Computed values

a C dangling bond (backed by three C, a C on a Si site of the top layer) with added O near the interface of SiO2 on the polar faces of 4H-SiC (model 4), 1.1 Å into the 4H-SiC from interface 1, the Si face, (0001), of 4H-SiC against SiO2 by HISS (remark: one site in one model; a lower structure may be missing; the passivant also bonds to other atoms; the defect moves or rebonds away from this site; the same calculation in HSE06 missed its lab check) => ε(+1/0) − E_VBM, 4H-SiC 1.40 eV